Within LAK on r2SCAN geometries, ZnO (P63mc) with Nb on 6.25% of the Zn sites (2.6×10²¹ cm⁻³) (periodic array of neutral dopants, at the undoped r2SCAN lattice, no spin-orbit coupling) (remark: not checked against measurements; the Fermi level is uncertain) is found to have a Fermi level relative to the conduction band minimum of 1.658 eV. Within HSE06 on r2SCAN geometries, heavily phosphorus-doped 3C-SiC (F-43m) with 1.56% silicon-site substitution (7.6×10²⁰ cm⁻³) (periodic dopants in the neutral charge state, lattice vectors of the r2SCAN-relaxed undoped host, spin-orbit effects omitted) (remark: not checked against measurements) is found to have a Fermi energy referenced to the CBM (RBA, dopant-free host, same electron density) of 0.431 eV and a rigid-band DOS at EF of the host at the same n-type carrier concentration of 2.8e+21 per eV per cm³. Within LAK on r2SCAN geometries, the P63mc phase of ZnO incorporating 2.6×10²¹ H atoms per cm³ in place of 6.25% of its O atoms (regular array of uncharged dopant atoms, r2SCAN-optimized cell of the undoped host, site point group 3m, spin-orbit effects omitted) (remark: not checked against measurements; another form is close in energy, and other methods may prefer it) is found to have a Fermi energy referenced to the CBM (RBA, dopant-free host, same electron density) of 1.737 eV and a rigid-band DOS at EF of the host at the same n-type carrier concentration of 3.3e+21 per eV per cm³. the P63mc phase of GaN incorporating 2.7×10²¹ Ge atoms per cm³ in place of 6.25% of its Ga atoms (periodic dopants in the neutral charge state, lattice vectors of the r2SCAN-relaxed undoped host, spin-orbit effects omitted) was studied in TASK on r2SCAN geometries (remark: not checked against measurements; the Fermi level is uncertain), where its Fermi level relative to the conduction band minimum equals 1.889 eV. Within HSE06 on r2SCAN geometries, Sb-substituted SiGe (F-43m, 3.7% Sb occupancy on the Ge site, 8.7×10²⁰ cm⁻³) (chemically ordered alloy, periodic neutral impurities, r2SCAN lattice of the undoped host, spin-orbit coupling neglected) (remark: not checked against measurements) is found to have a Fermi level relative to the conduction band minimum of 0.270 eV. β-Ga2O3 (C2/m) with substitutional Si_Ga at a concentration of 1.6×10²¹ cm⁻³ (4.17% of Ga sites) (ordered array of neutral impurities, 4 nearest-neighbor O, pure host's r2SCAN lattice, local symmetry Cs, spin-orbit coupling neglected) was studied in r2SCAN (remark: not checked against measurements), where its Fermi level relative to the conduction band minimum of the undoped host at the same electron concentration with a jellium background equals 1.364 eV. crystalline InGaZnO4 (R3m) at a substitutional Al doping level of 3.1×10²¹/cm³ (Zn-site fraction 25%) (ordered uncharged dopants in a crystal with separate gallium and zinc layers, r2SCAN-optimized lattice of the undoped material, spin-orbit effects ignored) was studied in HSE06 on r2SCAN geometries (remark: not checked against measurements), where its Fermi level relative to the conduction band minimum equals 2.081 eV. Within HSE06 on r2SCAN geometries, β-Ga2O3 (C2/m) with substitutional Br_O at a concentration of 1.6×10²¹ cm⁻³ (2.78% of O sites) (periodic array of neutral dopants, site beside 3 Ga (1 of them tetrahedral), at the undoped r2SCAN lattice, no spin-orbit coupling) (remark: not checked against measurements; forms that distort the whole host were lower) is found to have a Fermi level relative to the conduction band minimum of the undoped host at the same electron concentration with a jellium background of 1.434 eV. ZnO (P63mc) with In on 1.39% of the Zn sites (5.9×10²⁰ cm⁻³) (periodic array of neutral dopants, at the undoped r2SCAN lattice, no spin-orbit coupling) was studied in r2SCAN (remark: not checked against measurements), where its Fermi level relative to the conduction band minimum of the undoped host at the same electron concentration with a jellium background equals 0.872 eV. the 4H polytype of SiC (P6₃mc) with antimony substituted for 2.08% of its carbon atoms (1.0×10²¹ dopants per cm³) (neutral dopants periodically arranged on hexagonal sites (4 Si neighbors, symmetry 3m), undoped lattice constants from r2SCAN, SOC omitted) was studied in LAK on r2SCAN geometries (remark: not checked against measurements; another form is close in energy, and other methods may prefer it), where its Fermi energy referenced to the CBM (RBA, dopant-free host, same electron density) equals 0.324 eV and its rigid-band DOS at EF of the host at the same n-type carrier concentration equals 6.7e+21 per eV per cm³. Within LAK on r2SCAN geometries, the P63mc phase of GaN incorporating 1.2×10²¹ Si atoms per cm³ in place of 2.78% of its Ga atoms (periodic dopants in the neutral charge state, lattice vectors of the r2SCAN-relaxed undoped host, spin-orbit effects omitted) (remark: not checked against measurements) is found to have a Fermi energy referenced to the CBM (RBA, dopant-free host, same electron density) of 1.299 eV and a rigid-band DOS at EF of the host at the same n-type carrier concentration of 2e+21 per eV per cm³. F-43m SiGe with [Sb_Si] = 1.5×10²¹ cm⁻³ (6.25% of Si sites) (chemically ordered alloy, periodic neutral impurities, r2SCAN lattice of the undoped host, spin-orbit coupling neglected) was studied in r2SCAN (remark: not checked against measurements), where its Fermi energy referenced to the CBM (RBA, dopant-free host, same electron density) equals 0.359 eV and its rigid-band DOS at EF of the host at the same n-type carrier concentration equals 6.9e+21 per eV per cm³.